Calculated properties

When Sc5CoRu4 [P4/mmm] is calculated with r²SCAN, the N(E_F) is 0.62 per eV per atom.

When Nb2Mn3Ni [R-3m] is calculated with r²SCAN, the N(E_F) is 1.04 per eV per atom.

When Sc6PSe2S3 [C2/m] is calculated with r²SCAN, the N(E_F) is 0.39 per eV per atom.

When IrGe2 [I4/mcm] is calculated with r²SCAN, the N(E_F) is 0.29 per eV per atom.